First-principles data

* gaseous WO2Cl2, 10 Pa in N2 diluent (100 Pa): unimolecular rate theory on ωB97M(2)//PBE0-D3(BJ) (remark: the same calculation in ωB97M-V missed its lab check on main-group rates) log10 of the upper-bound overall first-order rate of one-step unimolecular decomposition in s⁻¹ at 100 °C -45.4, log10 of the upper-bound overall first-order rate of one-step unimolecular decomposition in s⁻¹ at 200 °C -32.5, log10 of the upper-bound overall first-order rate of one-step unimolecular decomposition in s⁻¹ at 300 °C -24.3, log10 of the upper-bound overall first-order rate of one-step unimolecular decomposition in s⁻¹ at 400 °C -18.6
* gaseous cyclo[C(CO)CHCHCHCH], 10 Pa in N2 diluent (100 Pa): unimolecular rate theory on ωB97M(2)//PBE0-D3(BJ) (remark: the same calculation in ωB97M-V missed its lab check on main-group rates; faster routes may be missing) log10 of the upper-bound overall first-order rate of one-step unimolecular decomposition in s⁻¹ at 100 °C -27.5, log10 of the upper-bound overall first-order rate of one-step unimolecular decomposition in s⁻¹ at 200 °C -17.8, log10 of the upper-bound overall first-order rate of one-step unimolecular decomposition in s⁻¹ at 300 °C -11.5, log10 of the upper-bound overall first-order rate of one-step unimolecular decomposition in s⁻¹ at 400 °C -7.1, lower bound on the temperature at which the total one-step unimolecular decomposition rate reaches 0.01 s⁻¹ 570 °C
* gaseous TaI5, 10 Pa in 100 Pa of N2: unimolecular rate theory on r2SCAN-D4//PBE0-D3(BJ) (remark: the same calculation in ωB97M-V missed its lab check on main-group rates) log10 of the upper-bound overall first-order rate of one-step unimolecular decomposition in s⁻¹ at 100 °C -8.8, log10 of the upper-bound overall first-order rate of one-step unimolecular decomposition in s⁻¹ at 200 °C -3.6, log10 of the upper-bound overall first-order rate of one-step unimolecular decomposition in s⁻¹ at 300 °C -0.6, log10 of the upper-bound overall first-order rate of one-step unimolecular decomposition in s⁻¹ at 400 °C 1.3, lower bound on the temperature at which the total one-step unimolecular decomposition rate reaches 0.01 s⁻¹ 245 °C
* gaseous RuF4, 10 Pa in 100 Pa of N2: unimolecular rate theory on r2SCAN-D4//PBE0-D3(BJ) (remark: the same calculation in ωB97M-V missed its lab check on main-group rates) log10 of the upper-bound overall first-order rate of one-step unimolecular decomposition in s⁻¹ at 100 °C -37.4, log10 of the upper-bound overall first-order rate of one-step unimolecular decomposition in s⁻¹ at 200 °C -26.3, log10 of the upper-bound overall first-order rate of one-step unimolecular decomposition in s⁻¹ at 300 °C -19.2, log10 of the upper-bound overall first-order rate of one-step unimolecular decomposition in s⁻¹ at 400 °C -14.3
* gaseous Ni(CH2CHCH2)Cp, 10 Pa in N2 diluent (100 Pa): unimolecular rate theory on PBE0-D3(BJ) (remark: the same calculation in ωB97M-V missed its lab check on main-group rates; the fastest channel needs a change of spin, so may be far slower) log10 of the upper-bound overall first-order rate of one-step unimolecular decomposition in s⁻¹ at 100 °C -16.1, log10 of the upper-bound overall first-order rate of one-step unimolecular decomposition in s⁻¹ at 200 °C -8.6, log10 of the upper-bound overall first-order rate of one-step unimolecular decomposition in s⁻¹ at 300 °C -3.6, log10 of the upper-bound overall first-order rate of one-step unimolecular decomposition in s⁻¹ at 400 °C -0.2, lower bound on the temperature at which the total one-step unimolecular decomposition rate reaches 0.01 s⁻¹ 345 °C
* gaseous CH3NCNCH3, 10 Pa in 100 Pa of N2: unimolecular rate theory on ωB97M(2)//PBE0-D3(BJ) (remark: the same calculation in ωB97M-V missed its lab check on main-group rates; faster routes may be missing) log10 of the upper-bound overall first-order rate of one-step unimolecular decomposition in s⁻¹ at 100 °C -23.0, log10 of the upper-bound overall first-order rate of one-step unimolecular decomposition in s⁻¹ at 200 °C -14.2, log10 of the upper-bound overall first-order rate of one-step unimolecular decomposition in s⁻¹ at 300 °C -8.5, log10 of the upper-bound overall first-order rate of one-step unimolecular decomposition in s⁻¹ at 400 °C -4.6, lower bound on the temperature at which the total one-step unimolecular decomposition rate reaches 0.01 s⁻¹ 490 °C
* gaseous Ni(CO)4, 10 Pa in N2 diluent (100 Pa): unimolecular rate theory on PBE0-D3(BJ) (remark: the same calculation in ωB97M-V missed its lab check on main-group rates) log10 of the upper-bound overall first-order rate of one-step unimolecular decomposition in s⁻¹ at 100 °C 1.1, log10 of the upper-bound overall first-order rate of one-step unimolecular decomposition in s⁻¹ at 200 °C 3.4, log10 of the upper-bound overall first-order rate of one-step unimolecular decomposition in s⁻¹ at 300 °C 4.7, log10 of the upper-bound overall first-order rate of one-step unimolecular decomposition in s⁻¹ at 400 °C 5.5, lower bound on the temperature at which the total one-step unimolecular decomposition rate reaches 0.01 s⁻¹ 25 °C
* gaseous MoO2F2, 10 Pa in N2 diluent (100 Pa): unimolecular rate theory on CCSD(T)//PBE0-D3(BJ) (remark: the same calculation in ωB97M-V missed its lab check on main-group rates) log10 of the upper-bound overall first-order rate of one-step unimolecular decomposition in s⁻¹ at 100 °C -57.7, log10 of the upper-bound overall first-order rate of one-step unimolecular decomposition in s⁻¹ at 200 °C -42.1, log10 of the upper-bound overall first-order rate of one-step unimolecular decomposition in s⁻¹ at 300 °C -32.1, log10 of the upper-bound overall first-order rate of one-step unimolecular decomposition in s⁻¹ at 400 °C -25.1
* gaseous PtCl2, 10 Pa in N2 diluent (100 Pa): unimolecular rate theory on PBE0-D3(BJ) (remark: the same calculation in ωB97M-V missed its lab check on main-group rates; spin-orbit coupling is treated only roughly) log10 of the upper-bound overall first-order rate of one-step unimolecular decomposition in s⁻¹ at 100 °C -37.3, log10 of the upper-bound overall first-order rate of one-step unimolecular decomposition in s⁻¹ at 200 °C -27.2, log10 of the upper-bound overall first-order rate of one-step unimolecular decomposition in s⁻¹ at 300 °C -20.7, log10 of the upper-bound overall first-order rate of one-step unimolecular decomposition in s⁻¹ at 400 °C -16.1
* gaseous WO2F, 10 Pa in N2 diluent (100 Pa): unimolecular rate theory on PBE0-D3(BJ) (remark: the same calculation in ωB97M-V missed its lab check on main-group rates) log10 of the upper-bound overall first-order rate of one-step unimolecular decomposition in s⁻¹ at 100 °C -69.1, log10 of the upper-bound overall first-order rate of one-step unimolecular decomposition in s⁻¹ at 200 °C -51.7, log10 of the upper-bound overall first-order rate of one-step unimolecular decomposition in s⁻¹ at 300 °C -40.4, log10 of the upper-bound overall first-order rate of one-step unimolecular decomposition in s⁻¹ at 400 °C -32.6
* gaseous CH3CHCHN(CH3)CH3, 10 Pa in 100 Pa of N2: unimolecular rate theory on ωB97M-V//PBE0-D3(BJ) (remark: this method missed its lab check on main-group rates; faster routes may be missing) log10 of the upper-bound overall first-order rate of one-step unimolecular decomposition in s⁻¹ at 100 °C -19.7, log10 of the upper-bound overall first-order rate of one-step unimolecular decomposition in s⁻¹ at 200 °C -11.6, log10 of the upper-bound overall first-order rate of one-step unimolecular decomposition in s⁻¹ at 300 °C -6.3, log10 of the upper-bound overall first-order rate of one-step unimolecular decomposition in s⁻¹ at 400 °C -2.5, lower bound on the temperature at which the total one-step unimolecular decomposition rate reaches 0.01 s⁻¹ 420 °C
* gaseous RuOF3, 10 Pa in N2 diluent (100 Pa): unimolecular rate theory on r2SCAN-D4//PBE0-D3(BJ) (remark: the same calculation in ωB97M-V missed its lab check on main-group rates; a ground state's spin is unsure) log10 of the upper-bound overall first-order rate of one-step unimolecular decomposition in s⁻¹ at 100 °C -31.1, log10 of the upper-bound overall first-order rate of one-step unimolecular decomposition in s⁻¹ at 200 °C -21.3, log10 of the upper-bound overall first-order rate of one-step unimolecular decomposition in s⁻¹ at 300 °C -15.1, log10 of the upper-bound overall first-order rate of one-step unimolecular decomposition in s⁻¹ at 400 °C -10.9